{"compound": "HgCuRbF₆", "space_group": "Imma, No. 74", "method": "DFT-r2SCAN", "maximum magnetic moment on an individual atom [μ_B]": 1.16, "magnetization [T]": 0.00, "FM stabilisation energy against the most favourable competing order [meV per magnetic atom]": -95}
{"compound": "MnS₂", "space_group": "Pa3̄, No. 205", "method": "DFT-PBE", "V/N [Å3/atom]": 14}
{"compound": "Zn₉Pt₈Ce₂", "space_group": "R3̄m, No. 166", "method": "DFT-PBE", "formation enthalpy [eV per atom]": -0.6}
{"compound": "BiNaCsF₇", "space_group": "R3m, No. 160", "method": "HSEsol", "formation enthalpy [eV per atom]": -2.3}
{"compound": "Hf2OsPtSb2", "space_group": "I-42d", "method": "DFT-HSE06", "theoretical E_g^dir [eV]": 1.46}
{"compound": "Tl₃Eu", "space_group": "Pm3̄m, No. 221", "method": "DFT-r2SCAN", "modulus of rigidity [GPa]": 17.5, "elastic modulus (E) [GPa]": 45}
{"compound": "Rh₃Y₅", "space_group": "P6₃/mcm, No. 193", "method": "DFT-PBE", "magnetic moment [μB per atom]": 0.0}
{"compound": "Ru₂LiSi", "space_group": "Fm3̄m, No. 225", "method": "linear response in PBEsol", "EPC constant λ": 0.70}
{"compound": "K₂SiAs₂", "space_group": "Ibam, No. 72", "method": "DFT-r2SCAN", "formation enthalpy [eV per atom]": -0.6}
{"compound": "MnCoLa₂O₆", "space_group": "C2/m, No. 12", "method": "DFT-PBE", "V/N [Å3/atom]": 12}
{"compound": "K9V2P4F5", "space_group": "Fmm2", "method": "DFT-r2SCAN", "formation enthalpy [eV per atom]": -1.7}
{"compound": "TaSCl₃", "space_group": "P1̄, No. 2", "system": "compare: mixture", "method": "DFT-PBEsol", "PBEsol equilibrium volume [Å3/atom]": 27.55, "PBEsol formation energy [eV per atom]": -1.264}